Simulation summary

the reaction MoOBr2* → MoOBr* + Br* on Mo(110) was studied in harmonic transition-state theory on optB88-vdW//rev-vdW-DF2 (remark: the same calculation in rev-vdW-DF2 missed its lab check on barriers), where its log10 kf(200 °C) in s⁻¹ equals 11.1, its log10 kf(300 °C) in s⁻¹ equals 11.2, its log10 kf(400 °C) in s⁻¹ equals 11.4 and its log10(k_rev/s⁻¹) at 300 °C, per site at unit coverages equals 5.0.

Within LAK on r2SCAN geometries, an O atom (bonded to 3 Ga; 3.42 Å from the defect) at an O vacancy holding one H (charge -1; as H on metal; the missing O was bonded to 3 Ga; nearest metals Ga at 1.1 Å, Ga at 1.6 Å, Ga at 2.5 Å, Ga at 3.1 Å and Ga at 3.4 Å) in amorphous Ga₂O₃ (a-Ga₂O₃) (remark: such values missed their lab check; a learned potential made the glass; metals trap two of the electrons, and in HSE06 such forms are almost never as stable as charge +1) is found to have a ¹⁷O C_Q of 5.63 MHz.

Al(NMe2)3 adsorbed on amorphous HfO2 with 6.7 OH per nm² (coverage 0.84 per nm², reacted: AlC6H19N3 (with H from the surface, on Hf and O)) was studied in HSE06-D3//r2SCAN+rVV10 (remark: not checked against measurements; one small patch, and a learned potential made the glass; counts from the monomer, though the vapour can be largely dimers; other products may be lower), where its adsorption energy with surface reaction, referenced to the gas-phase molecule (exothermic negative) equals -2.99 eV.

Ir at the Si position in quartz (silicon dioxide) (P3₂21) (net spin 1 μB at charge -2 and 2 μB at charge -3, in a metastable form at charge -2) was studied in HSE06 hybrid DFT (remark: the spin is unsure; an unsure charge correction), where its total mass-weighted distortion ΔQ (-2/-3) equals 4.41 amu^½ Å and its maximum atomic displacement between charge states -2 and -3 equals 0.39 Å.

SiO₂/Si(111) interface with a nearby oxygen vacancy (2.5 Å into the amorphous SiO2 from interface 2, at a site bonded to 2 Si) was studied in TASK (remark: one site in one model; one charge is only metastable; the same calculation in HSE06 missed its lab check), where its E(+2/0) − EV, with EV of Si equals -1.32 eV.

The reaction HfCp(NMe2)3 → Hf(C5H5)(NMe2)2* + NMe2* (HfCp(NMe2)3 = (cyclopentadienyl)tris(dimethylamido)hafnium) at a full inhibitor layer of hexanethiol (bound by HexSH → C6H13S* + ½ H2; 5.7 per nm²), less one molecule per cell, on clean (0001) surface of ruthenium (1.57 nm² cell) was studied in r2SCAN+rVV10 (remark: not checked against measurements; a structure isn't fully relaxed; from a constrained structure, not a true saddle; the inhibitors move aside, over an unknown barrier), where its ΔE‡ relative to the separated reactants equals 4.61 eV, its activation energy Ea referenced to the adsorbed state equals 5.33 eV and its change in transition-state energy due to the inhibitor (inhibited − uninhibited, most favorable site on each) equals 7.10 eV.

Within RPBE//r2SCAN+rVV10, the reaction C (second layer) + Si (top layer) → C (top layer) + Si (second layer) (direct exchange between the top two layers; the two bonded atoms swap places directly, with no adatom or vacancy to help) on H-terminated Si(001)-(2×1) under −1.5% biaxial strain (2.29 nm² cell) (remark: not checked against measurements) is found to have a reaction energy ΔE of -0.35 eV.

An In atom (bonded to 4 O; to 5 O without the defect; 2.28 Å from the defect) at an O vacancy (charge 0; the missing O was bonded to 1 In, 1 Ga and 1 Zn; nearest metals Ga at 1.5 Å, Zn at 1.7 Å, In at 2.3 Å, Zn at 3.0 Å and Zn at 3.2 Å) in reduced-density amorphous InGaZnO₄ (ρ = 5.24 g cm⁻³) was studied in LAK on r2SCAN geometries (remark: such values missed their lab check, which had only other elements; a learned potential made the glass; the structure isn't a minimum in HSE06), where its ¹¹⁵In nuclear quadrupole coupling constant (C_Q) equals 383 MHz.